At the r²SCAN level, an O atom (bonded to 1 In and 2 Ga; 3.73 Å from the defect) at interstitial H (charge -1; as a hydroxyl; nearest metals Ga at 2.5 Å, Ga at 2.6 Å, Ga at 2.8 Å, Ga at 3.0 Å and Ga at 3.2 Å) in amorphous indium-gallium oxide (1:5 In:Ga) (remark: such values missed their lab check; a learned potential made the glass; metals trap two of the electrons, and in HSE06 such forms are almost never as stable as charge +1; includes a lasting rearrangement of the glass) shows a quadrupole coupling C_Q of ¹⁷O of 4.75 MHz and a field-gradient asymmetry η of 0.58.
At the r2SCAN+rVV10 level, an F atom (bonded to P of the surface) of reacted ClF3 (split into Cl (on In and P), 2 × F (on In) and F (on P)) on InP(110) (clean surface) (at a coverage of 0.68/nm²) (remark: other products may be lower) shows a bond length F-P (to the surface) of 1.61 Å and a height above the adsorbate-free surface's top heavy atom of 2.8 Å.
According to r²SCAN, an O atom (bonded to 3 Ga; 3.13 Å from the defect) at an O vacancy (charge 0; the missing O was bonded to 1 In, 2 Ga and 1 Zn; nearest metals In at 1.6 Å, Ga at 1.7 Å, Ga at 2.3 Å, Zn at 2.8 Å and Ga at 3.4 Å) in amorphous oxide with a metal composition of In:Ga:Zn = 2:3:1 (remark: not checked against measurements; a learned potential made the glass; with the core hole its sign may differ) has an initial-state O 1s binding-energy shift (relative to its element's mean in the defect-free film) of 1.04 eV and an initial-state O 1s binding-energy shift (relative to the same atom without the defect) of 0.22 eV.
According to r²SCAN, N replacing O next to Si replacing Hf in ferroelectric orthorhombic HfO2 (charge -1, at a 4-fold site of O, C1 symmetry, local vibrational mode: the highest of 3) (remark: the structure may be metastable in r2SCAN) has a share of the mode's kinetic energy (on an O 1.68 Å from the defect's Si) of 0.54, a share of the mode's kinetic energy (on the defect's N) of 0.33 and a share of the mode's kinetic energy (on the defect's Si) of 0.08.
At the LAK on r2SCAN geometries level, an O atom (bonded to 2 In and 2 Zn; to 1 In and 2 Zn without the defect; 3.99 Å from the defect) at an O vacancy holding two H (charge 0; as two H on metals; the missing O was bonded to 1 In and 3 Zn; nearest metals In at 2.0 Å, Zn at 2.1 Å, Zn at 2.1 Å, Zn at 2.3 Å and In at 3.3 Å) in amorphous indium-zinc oxide (1:3 In:Zn) (remark: such values missed their lab check; a learned potential made the glass) shows a quadrupole coupling C_Q of ¹⁷O of -1.57 MHz.
At the r²SCAN level, an O atom (bonded to 1 Ga and 3 Zn; 3.04 Å from the defect) at interstitial H (charge -1; as H on metal; nearest metals Zn at 1.7 Å, Zn at 1.8 Å, Zn at 2.7 Å, Zn at 3.0 Å and Zn at 3.3 Å) in amorphous Ga-Zn oxide (Ga:Zn = 1:2) (remark: such values missed their lab check; a learned potential made the glass; usually not the lowest form at this charge; includes a lasting rearrangement of the glass; the sign means little, as η is near 1) shows a quadrupole coupling C_Q of ¹⁷O of 3.37 MHz and a field-gradient asymmetry η of 0.94.
According to LAK on r2SCAN geometries, an O atom (bonded to 1 Ga and 3 Zn at 1.87 to 2.14 Å) in amorphous Ga-Zn oxide (Ga:Zn = 1:1) (defect-free, quenched sample 3) (remark: such values missed their lab check; a learned potential made the glass) has a quadrupole coupling C_Q of ¹⁷O of 2.83 MHz.
At the PBEsol level, S(i) diffusion in CuAu-I ordered In0.5Ga0.5As [P-4m2, no. 115] (an ordered alloy, path: the lowest for long-range travel within one plane, charge 0) (remark: a rival form or path lies close; not checked against measurements) shows a migration volume (positive if pressure raises the barrier) of 1.1 Å³, a slope of the migration barrier with tensile biaxial strain in the (001) plane of -58 meV/%, a slope of the migration barrier with tensile strain under uniaxial stress along [100] of the tetragonal cell (minimum over orientations) of -83 meV/% and a slope of the migration barrier with tensile strain under uniaxial stress along [100] of the tetragonal cell (maximum over orientations) of 30 meV/%.